ordered Ge₀.₇₅Si₀.₂₅O₂ (#5), uniaxial ε_[100] = +3%, ε⊥ = 0 | DFT-PBE | E_strained − E_unstrained: 1.596 meV/atom | longitudinal stress in uniaxial tension (+) or compression (−): 1.338 GPa